{"formula": "rhombohedral NaYS2(0001) deposited on fluorite CaF2(111)", "xc": "r2SCAN+rVV10", "interfacial work of separation [J m-2]": 0.454, "minimum distance across the interface d_min [Å]": 2.39, "dipole potential step across the interface [eV]": -1.14}